{"formula": "Th2W2O7", "sg": "Fd-3m, cubic", "xc": "r²SCAN+U", "theoretical density [g/cc]": 10.38, "formation energy with respect to competing phases [meV per atom]": 193}
{"formula": "MnFeGa2Rh4O12", "sg": "Pmm2, orthorhombic", "xc": "r²SCAN+U", "theoretical density [g/cc]": 6.69}